Calculated properties

* LiLuPdSi in F-43m: GGA-PBEsol volume per atom 15.5 Å³ per atom
* Mo6AlPt in P-4m2, 2 + 2 superlattice: GGA-PBEsol electronic density of states near the Fermi level (within about 0.4 eV) 0.765 states/eV per atom
* zinc-blende scandium nitride: TASK computed E_gap 3.51 eV; vs observed: ScN (Fm-3m): band gap = 0.9 eV
* Cu3In in I4/mmm: vdW-DF-C09 (remark: doubtful: it relaxed to a cell whose proportions differ from the given one's by over 8%) electronic density of states near the Fermi level (within about 0.4 eV) 0.266 states/eV per atom